Calculated properties

## rhombohedral BiGaO2 (R-3m, #166)
r²SCAN results
density ρ: 8.92 g/cm^3
signed distance to the hull of all other phases (positive above): 211 meV atom⁻¹
atomisation energy per atom: 4.08 eV atom⁻¹
electronic density of states at the Fermi level N(EF): 0.12 per eV per atom

## (SF3)(BF4) (Pnma)
r²SCAN results
density ρ: 2.44 g/cm^3
signed distance to the hull of all other phases (positive above): -30 meV atom⁻¹
atomisation energy per atom: 4.06 eV atom⁻¹

## triclinic Cs8Hf5O2H2F30 (P-1, #2)
r2SCAN+rVV10 results
density ρ: 5.32 g/cm^3
signed distance to the hull of all other phases (positive above): 115 meV atom⁻¹
atomisation energy per atom: 4.99 eV atom⁻¹

## rhombohedral BiZnO3 (R3, #146)
r²SCAN results
density ρ: 8.44 g/cm^3
signed distance to the hull of all other phases (positive above): 116 meV atom⁻¹
atomisation energy per atom: 3.65 eV atom⁻¹

## trigonal Ni15Ti4O24 (P-3m1, #164)
r2SCAN+U results
density ρ: 5.57 g/cm^3
signed distance to the hull of all other phases (positive above): -4 meV atom⁻¹

## Fe5Co5Al6Si4 (P4/m)
r²SCAN results
density ρ: 6.51 g/cm^3
signed distance to the hull of all other phases (positive above): 4 meV atom⁻¹
atomisation energy per atom: 4.77 eV atom⁻¹
electronic density of states at the Fermi level N(EF): 0.16 per eV per atom

## trigonal K2HfTe2Br (P-3m1, #164)
r2SCAN+rVV10 results
density ρ: 5.22 g/cm^3
signed distance to the hull of all other phases (positive above): 46 meV atom⁻¹
atomisation energy per atom: 3.84 eV atom⁻¹
electronic density of states at the Fermi level N(EF): 0.37 per eV per atom

## cubic FeZn7 (Fm-3m, #225)
r²SCAN results
density ρ: 7.82 g/cm^3
signed distance to the hull of all other phases (positive above): 25 meV atom⁻¹
atomisation energy per atom: 1.85 eV atom⁻¹
electronic density of states at the Fermi level N(EF): 0.28 per eV per atom
measured: FeZn7 (δ1, P63/mmc): density 7.25 g/cm³

## tetragonal Ba6SrBi3F8 (P4mm, #99)
r2SCAN+rVV10 results
density ρ: 6.07 g/cm^3
signed distance to the hull of all other phases (positive above): 21 meV atom⁻¹
atomisation energy per atom: 4.84 eV atom⁻¹
electronic density of states at the Fermi level N(EF): 0.15 per eV per atom

## triclinic VMoO5F (P-1, #2)
r2SCAN+U results
density ρ: 4.01 g/cm^3
signed distance to the hull of all other phases (positive above): 19 meV atom⁻¹

## cubic InTaO3 (Fd-3m, #227)
r²SCAN results
density ρ: 7.71 g/cm^3
atomisation energy per atom: 6.21 eV atom⁻¹
electronic density of states at the Fermi level N(EF): 0.054 per eV per atom

## CaCrP2O7 (P21/c)
r2SCAN+U results
density ρ: 3.30 g/cm^3
signed distance to the hull of all other phases (positive above): 19 meV atom⁻¹

## MgTi2N3 (C2/m)
r²SCAN results
density ρ: 4.68 g/cm^3
signed distance to the hull of all other phases (positive above): 1 meV atom⁻¹
atomisation energy per atom: 5.94 eV atom⁻¹
electronic density of states at the Fermi level N(EF): 0.29 per eV per atom

## monoclinic B4O3N2 (C2/c, #15)
r2SCAN+rVV10 results
density ρ: 2.41 g/cm^3
signed distance to the hull of all other phases (positive above): 43 meV atom⁻¹
atomisation energy per atom: 6.83 eV atom⁻¹

## trigonal GeSi (P-3m1, #164)
r²SCAN results
density ρ: 3.90 g/cm^3
signed distance to the hull of all other phases (positive above): 13 meV atom⁻¹
atomisation energy per atom: 4.26 eV atom⁻¹

## As3Se2 (R-3m)
r2SCAN+rVV10 results
density ρ: 5.66 g/cm^3
signed distance to the hull of all other phases (positive above): 70 meV atom⁻¹
atomisation energy per atom: 2.94 eV atom⁻¹
electronic density of states at the Fermi level N(EF): 0.41 per eV per atom

## rhombohedral TlYTe2 (R-3m, #166)
r2SCAN+rVV10 results
density ρ: 6.68 g/cm^3
signed distance to the hull of all other phases (positive above): -53 meV atom⁻¹
atomisation energy per atom: 4.17 eV atom⁻¹
measured: density 6.49 g/cm³ (α-NaFeO2 type, X-ray density)

## IrSiSe (P21/c)
r²SCAN results
density ρ: 9.55 g/cm^3
signed distance to the hull of all other phases (positive above): -30 meV atom⁻¹
atomisation energy per atom: 5.42 eV atom⁻¹

## La4Ge3 (I-43d)
HSE results
density ρ: 6.18 g/cm^3
signed distance to the hull of all other phases (positive above): -45 meV atom⁻¹

## monoclinic InNb2O6 (C2/m, #12)
r²SCAN results
density ρ: 5.41 g/cm^3
signed distance to the hull of all other phases (positive above): 108 meV atom⁻¹
atomisation energy per atom: 6.08 eV atom⁻¹
electronic density of states at the Fermi level N(EF): 0.34 per eV per atom

## tetragonal LiTi4O5 (I4/m, #87)
r²SCAN results
density ρ: 5.03 g/cm^3
signed distance to the hull of all other phases (positive above): 99 meV atom⁻¹
atomisation energy per atom: 6.18 eV atom⁻¹
electronic density of states at the Fermi level N(EF): 0.31 per eV per atom

## monoclinic NiPtS2Cl2 (P2/m, #10)
r2SCAN+rVV10 results
density ρ: 5.40 g/cm^3
signed distance to the hull of all other phases (positive above): 213 meV atom⁻¹
atomisation energy per atom: 3.88 eV atom⁻¹

## orthorhombic Li3Sc2Ni2Zn3Sb5 (Imm2, #44)
r²SCAN results
density ρ: 5.83 g/cm^3
signed distance to the hull of all other phases (positive above): 42 meV atom⁻¹
atomisation energy per atom: 3.23 eV atom⁻¹

## rhombohedral TaBe3 (R-3m, #166)
r²SCAN results
density ρ: 8.32 g/cm^3
signed distance to the hull of all other phases (positive above): -47 meV atom⁻¹
atomisation energy per atom: 5.10 eV atom⁻¹
electronic density of states at the Fermi level N(EF): 0.25 per eV per atom
measured: density 8.345 g/cm³ (X-ray density)